Calculated properties

The reaction Si(OH)(OtBu)3 → C12H27O4Si* + H* (by O-H scission; Si(OH)(OtBu)3 = tris(tert-butoxy)(hydroxy)silane) at a full inhibitor layer of (dimethylamino)trimethylsilane (bound by SiMe3(NMe2) → SiC5H14N* + ½ H2; 1.9 per nm²), less one molecule per cell, on bare Ru(0001) surface (surface cell area 1.57 nm²) was studied in r2SCAN+rVV10 (remark: an unconfirmed saddle), where its d_TS(O–H), reacting atoms equals 1.35 Å, its d_TS(H–Ru), reacting atoms equals 2.06 Å and its d_TS(O–Ru), reacting atoms equals 2.18 Å.
The reaction Ru(tmm)(CO)3 → Ru(tmm)(CO)2* + CO (Ru(tmm)(CO)3 = tricarbonyl(trimethylenemethane)ruthenium) at a full inhibitor layer of aniline (bound by aniline → aniline*; 0.9 per nm²) on a-Al2O3 surface covered with fluorine at 7.2 atoms/nm² (1.11 nm² supercell, gas pressure 10 Pa) was studied in transition-state theory on HSE06-D3(BJ)//r2SCAN+rVV10 (remark: not checked against measurements; an unconfirmed saddle; one patch of a glass that a learned potential made; the slab has a lower form; with estimated vibrations), where its Arrhenius E_a of the reaction from the adsorbed state at 250 °C equals 1.85 eV, its common logarithm of the forward reaction rate coefficient (per second, from the adsorbed state) at 250 °C equals -5.0, its log10 of the back-reaction rate constant in s⁻¹ at 250 °C equals 9.7 and its log10 of the probability of reaction per gas-surface collision at 250 °C equals -16.6.
Within optB88-vdW//r2SCAN+rVV10, the reaction [C2H3O2]* + Hf(MeCp)2Me2 → Me* + [C2H3O2]Hf(MeCp)2Me* (Hf(MeCp)2Me2 = dimethylbis(methylcyclopentadienyl)hafnium) at a full inhibitor layer of acetic acid (bound by AcOH → C2H3O2* + ½ H2; 7.4 per nm²) on bare W(110) surface (surface cell area 1.48 nm²) (remark: not checked against measurements; from a constrained structure, not a true saddle; its electronic state is in doubt) is found to have an activation barrier from the adsorbed state of 7.16 eV.
Within transition-state theory on optB88-vdW//r2SCAN+rVV10, bis(1-dimethylamino-2-propoxo)copper adsorbed on a full inhibitor layer of (dimethylamino)trimethylsilane (bound by SiMe3(NMe2) + H* → SiC3H9* + C2H7N; 2.8 per nm²) on amorphous SiO2 with 4.1 OH per nm² (1.45 nm² cell, gas at 10 Pa) (remark: not checked against measurements; crowded by its periodic images; one patch of a glass that a learned potential made; the slab has a lower form; with estimated vibrations) is found to have a log10 of the equilibrium fractional coverage by the intact molecule at 250 °C, ignoring reactions of -6.3.